DFT results

At the rev-vdW-DF2 level, the band of the Si-H stretch of SiH2 bonded to Ge and Si (one mode per cell) at the reacting site after the step Si2H6(g) → Si2H5* + H* (at the two atoms of one dimer (bare Si and bare Ge)) on clean Si(001)-2×1 (2.4 nm² cell) (remark: the product may have lower forms) shows a mean length of the stretching bonds of 1.500 Å.
According to GGA-PBEsol, the band of the symmetric C-H stretch of CH3 bonded to Si (8 modes per cell) on α-cristobalite SiO2(101) with 4.9 Si-CH3 per nm² (A_cell = 1.6 nm²) has a mean length of the stretching bonds of 1.103 Å.